First-principles data

Q: What does HSE06 on r2SCAN geometries give for an H atom (neighbours In at 1.85 Å (which has 4 O); nearest O at 2.59 and 2.70 Å) at an O vacancy with one H 2.3 Å away (charge 0; as H on metal; the missing O was bonded to 3 In and 1 Zn; the metals nearest to the vacant site are In at 1.9 Å, In at 2.0 Å, In at 2.7 Å, Zn at 2.7 Å and In at 3.4 Å) in a-InGaZnO (In:Ga:Zn = 5:1:3) (remark: a learned potential made the glass; the structure isn't a minimum in HSE06; this form is never the stable one in HSE06)?
A: The net s spin on the atom (in its PAW sphere) is 0.020 electrons.

Task: estimate the DFT-r2SCAN result for a Ga atom (neighbours O at 1.83, 1.86 and 1.92 Å; H at 1.59 Å; nearest metal Zn at 3.02 Å; 1.59 Å from the defect) at an O vacancy holding one H (charge 0; as H on metal; the missing O was bonded to 2 Ga and 2 Zn; nearest metals Ga at 1.8 Å, Ga at 2.1 Å, Zn at 2.5 Å, Zn at 2.9 Å and Zn at 2.9 Å) in a-InGaZnO (In:Ga:Zn = 1:3:6) (remark: a learned potential made the glass; this form is never the stable one in HSE06).
Answer: net s spin on the atom (in its PAW sphere) 0.011 electrons, net p spin on the atom (in its PAW sphere) 0.015 electrons and net d spin on the atom (in its PAW sphere) 0.001 electrons